Calculated properties

Calculations on an isolated slab with 7 metal-atom layers built from bulk P42/nmc ZrO2 in the (110) orientation (Miller indices referred to a 3.6 × 3.6 × 5.2 Å cell, clean surface) with LDA on r2SCAN+rVV10 geometries (remark: not checked against measurements) yield an energy of the parent bulk crystal relative to the bulk monoclinic (P21/c) phase of 54.7 meV per cation.
With r2SCAN+rVV10, we obtain for the reaction AlCl3 → AlCl2* + Cl* (dissociative adsorption) on bare Ir(111) (1.02 nm² cell) (remark: this method missed its lab check on barriers) an activation barrier relative to the adsorbed state of 0.34 eV, an apparent activation energy (TS relative to the separated reactants) of -1.92 eV and an activation energy of the reverse reaction of 0.13 eV.
With PBEsol + transition-state theory with r2SCAN vibrations, we obtain for Al2Y (Fd-3m, #227) (stoichiometric composition) (remark: the same calculation in r2SCAN missed its lab check on diffusion in compounds; a lower path may exist) an activation energy for net-transport (not tracer) diffusion of Al at 300 °C of 2.47 eV, a log10 D_Al (cm²/s) at 100 °C, net transport, not tracer of -34.3, a log10 D_Al (cm²/s) at 300 °C, net transport, not tracer of -22.6 and a log10 D_Al (cm²/s) at 400 °C, net transport, not tracer of -19.4.
With r2SCAN ΔSCF on r2SCAN+rVV10 geometries, we obtain for a Pt atom (in C2H6Pt; bonded to 2 C, and to 2 Si of the surface) of reacted Pt(MeCp)Me3 (split into C8H13Pt (on Si) and CH3 (on Si)) on bare Si(100), with buckled dimers (p(2×2)) (coverage 0.85 per nm²) (remark: not checked against measurements; other products may be lower; less sure for a transition metal in a compound) a core-level Pt 4f7/2 binding-energy shift (relative to Pt bonded to 8 C in gaseous Pt(MeCp)Me3) of -1.17 eV, an initial-state part of the Pt 4f7/2 shift (relative to Pt bonded to 8 C in gaseous Pt(MeCp)Me3) of 0.93 eV and a final-state (screening) part of the Pt 4f7/2 shift (relative to Pt bonded to 8 C in gaseous Pt(MeCp)Me3) of -2.10 eV.
Calculations on the aqueous cleavage of the Si-O bond of Si(OSiH3)2(SiH3)-OSiH3 (a cluster model of silicon's native oxide) by F⁻ (plus 3 explicit H2O, etchant conc. 1 M, proceeding associatively) with ωB97M-V/SMD//B3LYP-D4 (remark: this method missed its lab check) yield a free energy of the pre-reaction complex with respect to the isolated reactants at 25 °C of 43.4 kJ/mol, a Gibbs energy of the addition intermediate at 25 °C measured from the isolated reactants of 28.2 kJ/mol, a G_rel(TS2) at 25 °C (Si–O bond rupture, isolated reactants = 0) of 68.5 kJ/mol and a ΔG of the product complex vs. separated reactants (25 °C) of 36.8 kJ/mol.
With r²SCAN, we obtain for copper (Fm-3m, #225) (isotropic in-plane tensile strain, (111) orientation, out-of-plane lattice spacing optimized) (remark: past the first instability in r2SCAN) a separation r(Cu–Cu) of the neighboring atoms pulled apart most when biaxially strained by 12% of 2.830 Å, a separation r(Cu–Cu) of the neighboring atoms pulled apart most when biaxially strained by 14% of 2.880 Å, a separation r(Cu–Cu) of the neighboring atoms pulled apart most when biaxially strained by 16% of 2.931 Å and a separation r(Cu–Cu) of the neighboring atoms pulled apart most when biaxially strained by 18% of 2.982 Å.
With HSE06, we obtain for a titanium-on-hafnium substitution (Ti_Hf) in ferroelectric orthorhombic hafnium(IV) oxide (remark: the carriers may be the host's own; a charge may not be stable; this method missed its lab check) a most positive thermodynamically stable charge state of 2 e.
With r²SCAN, we obtain for interstitial Ar in TiN (Fm-3m) (another low site, Ar takes a site of N and pushes that atom out, Ar next to 4 N and 6 Ti, host N displaced off the lattice sites, 0.55 Å from the nearest ideal N site) (remark: rough, from a coarse k-mesh) a trace of the relaxation volume tensor of 25.0 Å³.
With r2SCAN+rVV10, we obtain for a free-standing (010) slab of nonpolar orthorhombic (Pbcn) Hf0.5Zr0.5O2 with 4 cation layers (clean slab, Hf and Zr on alternating planes, indexed to a 4.9 × 5.7 × 5.2 Å bulk cell) (remark: not checked against measurements) an average Bader charge per cation in cation layer 1 from the higher-E_vac surface of 2.60 e, an average Bader charge per cation in cation layer 2 from the higher-E_vac surface of 2.67 e, an average Bader charge per cation in cation layer 3 from the higher-E_vac surface of 2.67 e and an average Bader charge per cation in cation layer 4 from the higher-E_vac surface of 2.60 e.
With r2SCAN-D4//PBE0-D3(BJ), we obtain for the gas-phase reaction TiCp2Cl2 + H2O → TiCp2Cl(OH) + HCl (remark: not checked against measurements; the barrier from the reactants' complex may be much higher) a one-step activation enthalpy at 298 K relative to the separated reactants of 77.4 kJ/mol.
Calculations on the gas-phase oxidative addition IrCl3 + H2 → IrH2Cl3 with ωB97X-D3(BJ) yield a singlet TS entropy with respect to the isolated reactants (step 2 of 2, 298 K, 1 bar) of -121.7 J/(mol K) and a vibrational zero-point term in H(TS) − H(separated reactants) for elementary step 2 of 2 along the singlet route of 13.9 kJ/mol.
With RPBE//r2SCAN+rVV10, we obtain for the reaction Al* + 3 F* + 2 SiI4(g) → AlFI2(g) + 2 SiFI3(g) at the added Al atom (originally bonded to 5 F) on α-AlF3 (01-12) surface with one additional AlF3 unit on it (1.92 nm² slab cell) (remark: r2SCAN+rVV10 missed its lab check on which materials etch) an overall reaction energy per atom removed of 1.40 eV.
Calculations on the bcc Mo symmetric tilt GB (Σ = 33, boundary plane (554), rotation axis [1-10]) with r²SCAN (remark: not checked against measurements) yield an interfacial work of separation of 4.37 J m-2.
With PBEsol on rescaled r2SCAN geometries, we obtain for a freestanding 1.81 nm thick membrane with (111) surface orientation, made of ruthenium monoaluminide (Pm-3m, #221) (conduction along [10-1] at 300 K, 21 layers of atoms, each face ending in aluminum) (remark: not checked against measurements) a ballistic conductance per width G/W at -0.2 eV relative to the Fermi level of 20.8 G₀/nm, a ballistic conductance per width G/W at -0.1 eV relative to the Fermi level of 21.0 G₀/nm, a ballistic conductance per width G/W at +0.1 eV relative to the Fermi level of 18.2 G₀/nm and a ballistic conductance per width G/W at +0.2 eV relative to the Fermi level of 16.3 G₀/nm.
Calculations on the gas-phase reaction AlMe(OH)2 → Al(OH)2 + Me with ωB97M(2)//PBE0-D3(BJ) (remark: not checked against measurements) yield a bond dissociation enthalpy at 298 K of 354.9 kJ/mol.
Calculations on TiRuSi (Ima2, #46) (r2SCAN-optimized geometry with lattice parameters c < a < b) with r²SCAN yield an average Fermi velocity of 2.86 ×10⁵ m/s.
Calculations on a C atom (in C9H24HfN3; bonded to 3 H and N; one of 3 alike) of the adsorbed product of the step Hf(NEtMe)4 → Hf(NEtMe)3* + NEtMe* on bare Ge(100), with buckled dimers (p(2×2)) (coverage 0.78 per nm²) with r2SCAN ΔSCF on r2SCAN+rVV10 geometries (remark: not checked against measurements; the product may have lower forms) yield a C 1s core-level shift relative to C bonded to 3 H and one N in gas-phase Hf(NEtMe)4 of -0.18 eV, an initial-state component of the C 1s XPS chemical shift relative to carbon bonded to 3 H and N in gaseous tetrakis(ethylmethylamido)hafnium of 1.50 eV and a C 1s core-level shift (final-state part only) vs. C bonded to 3 H and N in gas-phase tetrakis(ethylmethylamino)hafnium of -1.68 eV.
Calculations on the band of the bend of OH bonded to two Al (the higher in wavenumber of 2 such; 2 modes per cell) at the reacting site after the step O-H* + HfCl4 → O-HfCl3* + HCl on hydroxylated α-Al2O3(0001) surface with 15.3 bridging OH groups per nm² (1.4 nm² per periodic cell) with rev-vdW-DF2 (remark: such values missed their lab check in r2SCAN+rVV10; the product may have lower forms) yield an intensity-weighted centroid of the harmonic frequencies of 920 cm-1.
Calculations on a fluorine-on-nitrogen substitution (F_N) in theta-tantalum(III) nitride (P-6m2, #187) with RPBE (remark: not checked against measurements) yield a minimum principal component of the elastic dipole tensor (positive = expansive) of 5.5 eV, an intermediate principal elastic dipole component (sign convention: positive = expansive) of 5.5 eV and a P_1 (elastic dipole principal values ordered P_1 ≥ P_2 ≥ P_3, positive for dilatation of the crystal) of 14.9 eV.
Calculations on an In atom (bonded to 6 O; 3.86 Å from the defect) at interstitial H (charge -1; as H on metal; nearest metals In at 1.9 Å, In at 1.9 Å, In at 2.8 Å, In at 3.0 Å and In at 3.3 Å) in amorphous In-Ga mixed oxide with a molar In-to-Ga ratio of 2:1 with r²SCAN (remark: such values missed their lab check, which had only other elements; a learned potential made the glass; usually not the lowest form at this charge; includes a lasting rearrangement of the glass) yield a ¹¹⁵In nuclear quadrupole coupling constant (C_Q) of -180 MHz and an electric field gradient asymmetry parameter of 0.82.
With r²SCAN, we obtain for Li on Ga's site next to Si on Ga's site in wurtzite GaN (P63mc) (charge -1, Cs symmetry, atom: the defect's Si, with 4 N as neighbours) (remark: further local modes may be missing) a largest principal self-force constant with all other atoms frozen of 35.0 eV/Å², a middle eigenvalue of the on-site force-constant matrix with all other atoms held fixed of 28.1 eV/Å² and an on-site IFC (softest axis, other atoms fixed) of 27.2 eV/Å².
With r2SCAN+rVV10, we obtain for a single Ru adatom on the Ta(110) surface whose outermost layer is one-quarter Pd (remark: the added element's arrangement is assumed) an energy change on exchange with a surface atom of -1.017 eV.
With LAK on r2SCAN geometries, we obtain for a Zn atom (bonded to 4 O; 3.97 Å from the defect) at interstitial H (charge -1; as a hydroxyl; nearest metals Ga at 2.4 Å, Zn at 2.5 Å, Zn at 2.5 Å, Zn at 2.6 Å and Zn at 3.0 Å) in amorphous Ga-Zn mixed oxide with a molar Ga-to-Zn ratio of 1:5 (remark: such values missed their lab check; a learned potential made the glass; it may ionize in a larger cell; metals trap two of the electrons, and in HSE06 such forms are almost never as stable as charge +1; includes a lasting rearrangement of the glass) a ⁶⁷Zn quadrupole coupling constant (C_Q) of -13.9 MHz.
With HSE06 on r2SCAN geometries, we obtain for an In atom (bonded to 5 O at 2.05 to 2.26 Å) in amorphous indium gallium zinc oxide with an atomic ratio of In:Ga:Zn = 1:1:2 (quenched sample no. 2, free of defects) (remark: such values missed their lab check, which had only other elements; a learned potential made the glass) a ¹¹⁵In nuclear quadrupole coupling constant (C_Q) of 128 MHz.